Simulation summary

When beryllium replacing indium in c-In2O3 (charge +1, spin 1, on the In site with 6 O at a mean 2.19 Å, about C1 symmetry, nucleus: In with 6 O at 2.11 to 2.25 Å, 2.25 Å from the atom with the most spin) is calculated with PBEsol on HSE06 geometries (remark: a lower, rearranged state exists), the NQCC of ¹¹⁵In is 132 MHz and the atomic spin population (Voronoi partitioning) is -0.004 electrons.